| crystal | symmetry | functional | remark | net moment [μB per atom] |
|---|---|---|---|---|
| Re4TbSi2 | Cmmm | r²SCAN | 4f moments left out | 0.0 |
| PdAc | Fm-3m | PBE | - | 0.0 |
| PbBaO3 | Pnma | r²SCAN | - | 0.0 |
| ScCuGe | P-62m | r²SCAN | - | 0.0 |
| Na3PO4 | P21 | r²SCAN | - | 0.0 |
| Cs2Cu9Te2Se5 | I4mm | r²SCAN | - | 0.0 |
| CsC6 | R-3m | r2SCAN+rVV10 | - | 0.0 |
| SrKSb | Pnma | r2SCAN+rVV10 | - | 0.0 |
| Pd2AcGe2 | I4/mmm | r²SCAN | - | 0.0 |
| Al2AuCa | Cmcm | r²SCAN | - | 0.0 |
| PtZnLa2O6 | R-3 | r²SCAN | - | 0.0 |
| K3PO4 | Pnma | r²SCAN | - | 0.0 |
| Cu3PS4 | P63mc | r²SCAN | - | 0.0 |
| defect chalcopyrite Al2HgSe4 | - | r2SCAN+rVV10 | - | 0.0 |
| InAuMg | P-62m | r²SCAN | - | 0.0 |
| Tm2S3 | Pnma | r²SCAN | 4f moments left out | 0.0 |
| Zr3Mg2 | P-3m1 | r2SCAN+rVV10 | - | 0.0 |
| GaTc2W | Fm-3m | r2SCAN+rVV10 | - | 0.0 |
| ZrSr4Te2O12 | P-1 | r²SCAN | - | 0.0 |
| Ag3CsTe2 | C2/m | r2SCAN+rVV10 | - | 0.0 |
| Rh6MgP4 | P-6m2 | r²SCAN | - | 0.0 |
| MoW4C5 | R-3m | r²SCAN | - | 0.0 |
| BaLa3Al4Ge2 | Amm2 | r²SCAN | - | 0.0 |
| Hf2O | P-3m1 | r²SCAN | - | 0.0 |